Computed values

formula, system, theory, remark, result
5-atom Nb cluster on the Mo(110) surface, unreacted with the surface, RPBE, the same calculation in r2SCAN+rVV10 missed its lab check, "total energy difference, heaped or upright configuration minus flat-lying configuration 1.13 eV"
the second transition state in the aqueous cleavage of the Sn-O bond of Sn(CH3)(OH)2-OSn(OH)2CH3 (a cluster model of a tin-oxo resist) by HF2⁻, "3 further explicit waters, etchant at 1 mol/L, a path on which the metal first binds the new group; at this point: Sn-F forms", B3LYP-D4/C-PCM, -, Sn–O_LG distance (LG: leaving group) 2.259 Å; modulus of the imaginary frequency ωi 72 1/cm; attack angle relative to the bond to the leaving group 63 deg
amorphous gallium-zinc oxide (2:1 Ga:Zn), O atom (of those within 4 Å) whose 1s level changes most at interstitial H (charge -1), LAK ΔSCF on r2SCAN geometries, "not checked against measurements; a learned potential made the glass; without the cell's charged background, about 0.2 eV higher per unit of positive charge; some sites include a lasting rearrangement of the glass; most sites probably have a lower form", "site-averaged O 1s CLS (32 sites, site BE minus mean O BE in the defect-free film) -0.30 eV; ΔBE(O 1s) relative to the O mean in the defect-free film (min of 32 sites) -1.10 eV; maximum ΔEB(O 1s) over 32 sites, referenced to the mean for O in the defect-free film 0.73 eV; O 1s core-level shift (CLS) from the mean O 1s binding energy of the defect-free film, averaged over the 14 sites with 2 Ga and 1 Zn nearest neighbours -0.39 eV; O 1s core-level shift (CLS) from the mean O 1s binding energy of the defect-free film, averaged over the 4 sites with 2 Ga and 2 Zn nearest neighbours -0.06 eV; mean O 1s core-level binding-energy shift over the 7 sites bonded to 3 Ga (relative to the O mean in the defect-free film) 0.01 eV"
surface-hydroxylated m-HfO2(-111) (2.3 OH_t and 2.3 OH_br per nm²), "surface O atom (bonded to H and Hf, and to Si of the adsorbate; accepting an H bond from O; level with the adsorbate-free surface's top heavy atom) beside intact adsorbed SiH3(NMe2), 0.76 nm⁻² coverage", HSE06 ΔSCF on r2SCAN+rVV10 geometries, "its lab check passed, but had no case like this", "O 1s BE (vs. E_vac of the adsorbate-free surface, one-point calibration to experiment) 537.63 eV; O 1s CLS relative to the substrate component 2.44 eV"